First-principles data

| compound | system | theory | remark | lowest-energy charge state with the Fermi level at the Si0.75Ge0.25 valence band edge [e] | stable defect charge state at EF = EC of Si0.75Ge0.25 [e] |
|---|---|---|---|---|---|
| a Si vacancy near the interface of pseudomorphic Si0.75Ge0.25 on Si(001) | 2.0 Å into the Si from interface 1, at a site bonded to 4 Si | r2SCAN | one site in one model; shallow levels aren't counted; a nearby site is lower; a lower state of another sort isn't counted | 0.00 | -2 |